DFT results

Formula, Space group, Case, Theory, Result
Ca2Ag3Au, R-3m, on the lattice of Ca2Pd3Au, GGA-PBEsol, density of states within about 0.2 eV of the Fermi level 0.587 states/eV per atom
cobalt monoboride, Pnma, -1.5% biaxial strain in the (010) plane, GGA-PBEsol, "density of states within about 0.2 eV of the Fermi level 0.173 states/eV per atom; energy relative to the unstrained cell 5.696 meV/atom; mean in-plane stress, positive in tension -8.338 GPa"
HfAsP, P4/nmm, -, HSE03, density of states within about 0.2 eV of the Fermi level 0.302 states/eV per atom
GaIn₄N₃As₂, R3m, -, HSE06 hybrid DFT, density of states within about 0.2 eV of the Fermi level 0.116 states/eV per atom